With r2SCAN meta-GGA, we obtain for a (10-11)-oriented surface of GdGa₂ intermetallic (space group P6/mmm) (10.8 Å slab) a calculated band gap of 0.00 eV.
Calculations on SrAg₂GaGe (strontium silver gallium germanide) (space group I4mm) with DFT (PBEsol) yield a density of states within about 0.4 eV of the Fermi level of 0.402 states/eV per atom.
With r2SCAN meta-GGA, we obtain for a Mo substitutional on Zn (Mo_Zn) in stannite Cu₂ZnGeS₄ (1 out of 5) a net spin moment of the cell of 2 μB and a largest spin moment on one atom of 0.935 μB.
With DFT-LDA, we obtain for a neutral As vacancy (5-fold site) in NpAs2 (space group P4/nmm) (24-atom cell, Np-rich) (remark: doubtful: it includes the strain energy of another functional's geometry) a defect formation energy of 2.30 eV.
With PBEsol+DMFT, we obtain for IrCo3Ni2 (space group P3m1) a calculated band gap of 0.00 eV.
With PBEsol+D3(BJ), we obtain for AlGa₃S₄F₄ (space group P3m1) a mean electron mass of 0.28 electron masses.
Calculations on the neutral vanadium self-interstitial in TlMnVBr₆ (thallium manganese vanadium bromide) (space group P312) (27-atom simulation cell) with r2SCAN+rVV10 yield a density of states within about 0.4 eV of the Fermi level of 0.305 states/eV per atom, a spin polarisation near the Fermi level of 100 %, a net spin moment of the cell of 26 μB and a largest spin moment on one atom of 4.586 μB.
Calculations on a Ca substitutional on Sr (Ca_Sr) (3-fold site) in Sr₅Bi₃ intermetallic (space group P6₃/mcm) (1 out of 20) with DFT (PBEsol) yield a density of states within about 0.4 eV of the Fermi level of 0.323 states/eV per atom.
Calculations on MgGa2S2Te2 (space group P1) with MACE-MPA-0 (machine-learned potential) yield a bulk modulus of 33 GPa.
Calculations on CoPt₆Ni₅ intermetallic (space group Cmmm) with r2SCAN meta-GGA yield a volume of 13.2 Å³ per atom.
Calculations on K2PtI3Br (space group Amm2) with TPSS yield a mean electron mass of 0.59 electron masses.
Calculations on a Rh substitutional on Pt (Rh_Pt) in PtAgF₄ (platinum silver fluoride) (space group Fmmm) (1 out of 4) with DFT (PBEsol) yield a density of states within about 0.4 eV of the Fermi level of 0.844 states/eV per atom, a spin polarisation near the Fermi level of -33.01 % and a net spin moment of the cell of 4.779 μB.
Calculations on a (100)-oriented surface of CaFeO₃ (calcium iron oxide) (space group Pnma) (7.9 Å slab) with HSE06 hybrid DFT (remark: doubtful) yield an electron affinity of 6.28 eV.
With r2SCAN meta-GGA, we obtain for Fe substituting for Co (3-fold site) in CoAg (space group P-3m1) (6.25% Fe) a density of states within about 0.4 eV of the Fermi level of 0.618 states/eV per atom and a largest spin moment on one atom of 3.116 μB.
Calculations on ScNiP (scandium nickel phosphide) (space group Pnma) with AM05 yield a density of states within about 0.4 eV of the Fermi level of 0.287 states/eV per atom.
Calculations on a Se substitutional on S (Se_S) in NbS (niobium sulfide) (space group P-6m2) (12.5% Se doping) with r2SCAN meta-GGA (remark: doubtful: the cells may differ in a second way, such as a distortion that only some of them made, so their differences needn't come from the stated change) yield a mean distance from the doped site to its 6 nearest neighbours of 2.639 Å.
Calculations on CoNi3Cu2 (space group P3m1) with r2SCAN+rVV10 yield a net moment of 0.64 μB per atom.
Calculations on a (0001) film of Mn₃Fe intermetallic (~12 Å slab cut parallel to {0001} of the hexagonal parent structure, with Ni occupying the outermost Fe sites) with r2SCAN meta-GGA yield a calculated band gap of 0.00 eV.
Calculations on Ti₂Pd₂InGa intermetallic (space group P-6m2) with DFT (PBEsol) yield a density of states within about 0.4 eV of the Fermi level of 0.715 states/eV per atom.
With r2SCAN meta-GGA, we obtain for H substituting for O (site 2 of 3) in θ-Al2O3 (space group C2/m) (1 in 36) (remark: doubtful: a missing or small moment may come from starting with too little spin, or none) a substitution energy of 8.80 eV.
Calculations on Ti₆V₂FePt₃N₃ (space group C2/m) with r2SCAN meta-GGA yield a spin polarisation near the Fermi level of 17.75 %, a largest spin moment on one atom of 2.270 μB and an energy of mixing from Ti2VPtN and Ti2FePtN in the P4/mmm structure of -15.96 meV/atom.
Calculations on an Ag substitutional on Mg (Ag_Mg) in hexagonal MgB₂ (1 out of 24) with SevenNet-l3i5 (machine-learned potential) yield a substitution energy of 1.84 eV.
Calculations on a (10-10)-oriented surface of ZrNi₃Ge₂ (zirconium nickel germanide) (space group P6₃/mmc) (3.4 Å slab) with r2SCAN+rVV10 yield a work function of 4.56 eV.
With r2SCAN meta-GGA, we obtain for a (11-20)-oriented surface of SrIrNiZn intermetallic (space group R3m) (8.4 Å slab) a surface energy of 1.41 J/m².